* tetragonal La₂SbF₂Cl (No. 99), cell parameters taken from La₂AsF₂Cl: r2SCAN meta-GGA bulk modulus B 100 GPa
* trigonal Bi₅SbSe₂Te₇ (No. 156): DFT-LDA (remark: doubtful: the gap is so narrow that the bands may be crossed or inverted) theoretical direct gap Eg,dir 0.085 eV
* tetragonal Cr-Pt-Ga compound Cr₃Pt₉Ga₄ (No. 123): GGA-PBE net magnetic moment μ 0.24 μB per atom
* monoclinic Ni₄SiGe₃ (No. 6), -2% biaxial strain parallel to (001): PET-OMAD-S (machine-learned potential) strain energy 7.251 meV per atom, mean biaxial stress (tension positive) -4.592 GPa
* α-Ti (P63/mmc): GGA-PBEsol ρ × λ parallel to the c axis 9.662 10⁻¹⁶ Ω m²
* tetragonal BaPd₂PAs (No. 123), +3% (001) biaxial strain, out-of-plane dimension fixed: GGA-PBEsol strain energy 17.96 meV per atom, mean biaxial stress (tension positive) 4.703 GPa
* EuY2Se4 (Pnma): PBE+U formation energy per atom -2.23 eV per atom
* titanium dioxide(B) (No. 12): SevenNet-0 (machine-learned potential) isotropic shear modulus μ (Hill approximation) 54.09 GPa, VRH-averaged elastic modulus E 146.7 GPa [measured: TiO2 (rutile, P42/mnm): shear modulus = 115 GPa (isotropic average), Young's modulus = 290 GPa]